First-principles data

Formula, System, Functional, Remark, ⁷¹Ga quadrupolar coupling constant C_Q [MHz], EFG asymmetry parameter η
amorphous In-Ga oxide (In:Ga = 1:5), "Ga atom (bonded to 5 O at 1.87 to 2.08 Å), defect-free, quenched sample 8", r2SCAN meta-GGA, such values missed their lab check; a learned potential made the glass, -8.0, 0.24